When a (010)-oriented surface of monoclinic TaNi4Ga intermetallic (C2/m) (15.5 Å thick film) is calculated with PET-OMat-S (machine-learned potential), the surface energy per unit area is 2.2 J/m^2.
We ran r2SCAN meta-GGA on a (10-10)-oriented surface of hexagonal La3CoGa3Sn2 intermetallic (P-62m) (12.8 Å thick film) and found that its surface energy per unit area is 0.8 J/m^2.
We ran DFT-LDA on substitutional Sn on the Cr site (site 1 of 2) in orthorhombic chrome carbide (Cr3C2) (Cmcm) (1 of 18 replaced) (remark: doubtful: it includes the strain energy of another functional's geometry) and found that its substitution energy E_sub is 5.2 eV.
We ran PET-OMat-S (machine-learned potential) on substitutional W on the Mo site (6-fold site) in hexagonal Mo3C2Si (P6_3/mmc) (1 of 24 replaced) and found that its substitution energy E_sub is 0.2 eV.